First-principles data

Formula, Symmetry, Case, Theory, Remark, Result
NbAu, P4/mmm, -, MACE-MPA-0 (machine-learned potential), -, volume 18.2 Å³/atom
SiTi, Fm-3m, -1% biaxial strain in the (001) plane, PET-MAD-S 1.6 (machine-learned potential), -, volume 15.9 Å³/atom
Ga4TeSe2S, P3m1, -3.6% isotropic strain within the (0001) plane, r2SCAN+D4, -, volume 24.0 Å³/atom
ZnSn2Pb3Se6, P4mm, -, DFT-LDA, doubtful: it includes the strain energy of another functional's geometry, formation energy -0.46 eV/atom
W7Mo, C2/m, -1.6% uniaxial strain along [010], EAM (force field), -, volume 15.8 Å³/atom
MoS2, -, sheet, HSE06+SOC, -, calculated band gap 2.26 eV
MoWFe2Ga4Ge4, I-42m, -, MACE-MPA-0 (machine-learned potential), -, formation energy -0.01 eV/atom
Nb4CN3, P3m1, "P3m1 ordering, 25% unlike pairs", PET-OMat-S (machine-learned potential), -, formation energy -0.81 eV/atom
C40 VSi2, P6422, "ε_[11-20] = -2.4%, uniaxial", rSCAN, -, density of states within about 0.2 eV of the Fermi level 0.548 states/eV per atom
MoWP3Sb, Cm, keeping the WMoP3As lattice, TPSS, -, calculated band gap 0.00 eV
TaW3Si8, C2/m, +1% uniaxial strain along [100], GGA-PBE, -, volume 14.1 Å³/atom
KRbCl2, P4/mmm, "ε_[100] = +0.5%, uniaxial", r²SCAN, -, "energy relative to the unstrained cell 0.047 meV/atom; uniaxial stress, positive in tension 0.087 GPa"
CrCl3, -, two-dimensional structure, HSE03, -, magnetic moment 0.00 μB/atom
VNb2TaC3, R3m, -, GGA-PBE, -, volume 11.9 Å³/atom
half-Heusler CuMgSb, -, "under biaxial strain of +1.5% in the (001) plane, other dimensions fixed", AM05, without LO-TO splitting, highest zone-center phonon 217 cm-1
WZrN2, P-6, -, MS2, -, density of states within about 0.4 eV of the Fermi level 0.158 states/eV per atom